Calculated properties

hydroxylated α-cristobalite SiO2(101) (4.9 OH/nm², single silanols), etch step (*CH2)SiF(CH3)2 + HCl(g) → *CH3 + SiClF(CH3)2(g) (HCl breaking the last Si-C back bond), periodic slab with a lateral area of 1.63 nm² by RPBE//r2SCAN+rVV10 (remark: not checked against measurements) → E_ads of the reactant (negative if bound) -0.09 eV, ΔE_rxn with reactants and products at infinite separation -1.11 eV, reaction energy from separated reactants to adsorbed products -0.90 eV, E_des of the gaseous product -0.21 eV
otherwise clean GaN(10-10), reaction H2(g) + Cl* → H* + HCl(g) (exchange with a surface group; the molecule's H atom bonds to the surface group's Cl atom, and the rest of the molecule stays on the surface) at a surface Ga atom, a neighbouring N bears H, 1.32 nm² cell by RPBE//r2SCAN+rVV10 (remark: not checked against measurements) → reactant adsorption energy (negative if bound) 0.06 eV, energy of the separated products relative to the separated reactants 0.94 eV
hydroxylated bixbyite Y2O3(111), with 3.1 bridging OH per nm², reaction O-H* + WF6 → O-WF5* + HF (first ligand exchange), 1.94 nm² cell by RPBE//r2SCAN+rVV10 (remark: not checked against measurements; a more strongly bound state lies off this path) → reactant adsorption energy (negative if bound) -1.44 eV
H-terminated Si(110) (one H per surface Si atom), etch step (*Si)SiF3 + HCl(g) → *SiH + SiClF3(g) (HCl breaking the last Si-Si back bond; once the site has reacted with 2 HF), periodic slab with a lateral area of 1.25 nm² by HSE06-D3(BJ)//r2SCAN+rVV10 with a ωB97M-V cluster correction (remark: not checked against measurements) → E_ads of the reactant (negative if bound) -0.18 eV
hydroxylated alpha-Al2O3 (0001) surface with 15.3 bridging OH groups per square nanometre, reaction O-H* + Ni(iPr-amd)2 → O-Ni(iPr-amd)* + HiPr-amd (first ligand exchange; iPr-amd = N,N'-diisopropylacetamidinato), 1.37 nm² slab cell by rev-vdW-DF2//r2SCAN+rVV10 (remark: not checked against measurements) → reactant adsorption energy (negative if bound) -1.82 eV, energy of the separated products relative to the separated reactants 0.06 eV, ΔE_rxn from the separated reactants to the separated products, at the most favourable site found -0.27 eV, reaction energy from separated reactants to adsorbed products, before desorption -1.03 eV, ΔE_des of the gaseous product 1.09 eV
Mg-substituted bare GaN(10-10) (single Mg, nearest same-type top-layer site not bonded to the reaction site), reaction Ga(CH3)3(g) → Ga(CH3)2* + CH3* (dissociative adsorption; Ga(CH3)2 goes to the N atom and CH3 to the Ga atom) at two bonded surface atoms (bare Ga and bare N), 1.32 nm² slab cell by HSE06-D3(BJ)//r2SCAN+rVV10 (remark: not checked against measurements) → reactant adsorption energy (negative if bound) -2.00 eV, reaction energy relative to the separated reactants -2.56 eV
GaAs(110) (clean surface), etch step PF3(g) → F (on 1 Ga) + PF2 (on 1 As) (PF3 breaking its P-F bond), periodic slab with a lateral area of 1.35 nm² by rev-vdW-DF2//r2SCAN+rVV10 (remark: not checked against measurements) → E_ads of the reactant (negative if bound) -0.34 eV, reaction energy from separated reactants to product -0.11 eV
δ-ZnCl2(100) surface, ligand transfer Cl* + Sn(acac)2 → acac* + SnCl(acac), which hands acac to a top Zn atom (originally bonded to 4 Cl), lateral cell area of 1.82 nm² by r2SCAN+rVV10 (remark: not checked against measurements) → reactant adsorption energy before reaction (negative means binding) -0.65 eV, reaction energy from the separated reactants to the adsorbed products, before desorption 0.43 eV, reaction energy from the separated reactants to the separated products, in the surface's lowest form found -0.11 eV